## FeRh2Sr2 (Immm)
r2SCAN results
remark: not the ground state
magnetic moment per atom: 0.73 μB per atom

## Cu4MnNiGe2S8 (Amm2)
r2SCAN results
magnetic moment per atom: 0.39 μB per atom